* TiN(100) (clean surface), RuO4 adsorbed on a full inhibitor layer of butyltrihydroxysilane (bound by Si(nBu)(OH)3 → SiC4H11O3* + ½ H2; 5.6 per nm²), less one molecule per cell,, 1.78 nm² supercell: r²SCAN+rVV10 (remark: its electronic state is in doubt; the adsorbed precursor is ionized, so this holds only at about one per cell) shortest distance from the molecule's O to an inhibitor's H 1.51 Å, height of the precursor's Ru above the undisturbed layer's top heavy atom -2.1 Å, net Bader charge of the adsorbed molecule -0.84 e
* bare Cu(111) surface, tricarbonyl(trimethylenemethane)ruthenium adsorbed on a full inhibitor layer of octylphosphonic acid (bound by OctPO3H2 → PC8H18O3* + ½ H2; 5.4 per nm²), 1.48 nm² supercell: r²SCAN+rVV10 shortest distance from the molecule's O to an inhibitor's H 2.58 Å, height of the precursor's Ru above the undisturbed layer's top heavy atom 3.7 Å, net Bader charge of the adsorbed molecule -0.01 e
* bare Co(0001), tricarbonyl(trimethylenemethane)ruthenium adsorbed on a full inhibitor layer of butanal (bound by butanal → C4H7O* + ½ H2; 6.1 per nm²), less one molecule per cell,, 1.47 nm² cell: r²SCAN+rVV10 (remark: the reference layer relaxed to a lower form) shortest distance from the molecule's O to an inhibitor's H 2.62 Å, height of the precursor's Ru above the undisturbed layer's top heavy atom 3.5 Å, net Bader charge of the adsorbed molecule -0.01 e
* bare Mo(110) surface, Si(NCO)4 adsorbed on a full inhibitor layer of aniline (bound by aniline → C6H6N* + ½ H2; 2.6 per nm²), 1.54 nm² supercell: r²SCAN+rVV10 shortest distance from the molecule's O to an inhibitor's H 2.30 Å, height of the precursor's Si above the undisturbed layer's top heavy atom 3.8 Å, net Bader charge of the adsorbed molecule -0.04 e
* amorphous Si₃N₄ with 4.3×10¹⁴ cm⁻² NH₂ and 4.3×10¹⁴ cm⁻² NH, Mo(CO)6 adsorbed on a full inhibitor layer of octylphosphonic acid (bound by OctPO3H2 + NH2* → PC8H18O3* + NH3; 4.3 per nm²), less one molecule per cell,, 1.16 nm² supercell: r²SCAN+rVV10 (remark: one patch of a glass that a learned potential made; the reference layer relaxed to a lower form; the slab has a lower form) shortest distance from the molecule's O to an inhibitor's H 2.51 Å, height of the precursor's Mo above the undisturbed layer's top heavy atom 1.6 Å, net Bader charge of the adsorbed molecule -0.03 e
* amorphous Al2O3 with 7.2 OH per nm², Mo(CO)6 adsorbed on a full inhibitor layer of octylphosphonic acid (bound by OctPO3H2 → OctPO3H2*; 4.5 per nm²), less one molecule per cell,, 1.11 nm² cell: r²SCAN+rVV10 (remark: one patch of a glass that a learned potential made; the reference layer relaxed to a lower form; the slab has a lower form) shortest distance from the molecule's O to an inhibitor's H 2.59 Å, height of the precursor's Mo above the undisturbed layer's top heavy atom -0.5 Å, net Bader charge of the adsorbed molecule -0.04 e